K3BCl6 (C2/m) by r²SCAN+rVV10 → density ρ 1.96 g/cm³, formation energy with respect to competing phases 47 meV atom⁻¹, E_coh 3.51 eV atom⁻¹
NaMnAsPO7 (P1) by r²SCAN+U → density ρ 3.85 g/cm³, formation energy with respect to competing phases 11 meV atom⁻¹
LiEuAs (P-62m) by r²SCAN → density ρ 5.75 g/cm³, formation energy with respect to competing phases 11 meV atom⁻¹, E_coh 3.41 eV atom⁻¹, total density of states (TDOS) at E_F 0.07 per eV per atom
Lu13Pd6 (Im-3) by r²SCAN → density ρ 10.24 g/cm³, formation energy with respect to competing phases 124 meV atom⁻¹, E_coh 4.76 eV atom⁻¹, total density of states (TDOS) at E_F 0.94 per eV per atom